[PET-OMat-S (machine-learned potential)] CaCuSiY [F-43m] (remark: without LO-TO splitting): highest optical phonon frequency at Γ = 234 cm⁻¹
[DFT (PBEsol)] InTi2W [P4/mmm], uniaxial strain ∥ [110]: +3%, transverse dimensions constant (remark: without LO-TO splitting): highest optical phonon frequency at Γ = 282 cm⁻¹
[rVV10] 1T-tantalum diselenide, -0.8% [11-20] uniaxial strain (remark: without LO-TO splitting): highest optical phonon frequency at Γ = 252 cm⁻¹
[PET-OMat-S (machine-learned potential)] Fe3Ni2 [C2/m] (remark: without LO-TO splitting): highest optical phonon frequency at Γ = 283 cm⁻¹
[DFT (PBEsol)] SeO2 (selenium dioxide) [Ama2] (remark: without LO-TO splitting): highest optical phonon frequency at Γ = 889 cm⁻¹
[DFT (PBEsol)] CuRuSnTi [I-4m2] (remark: without LO-TO splitting): highest optical phonon frequency at Γ = 245 cm⁻¹
[SevenNet-0 (machine-learned potential)] Ni5V [F-43m] (remark: without LO-TO splitting): highest optical phonon frequency at Γ = 486 cm⁻¹
[DFT (r2SCAN)] AlAs2Ga3N2 [Cm] (remark: without LO-TO splitting): highest optical phonon frequency at Γ = 563 cm⁻¹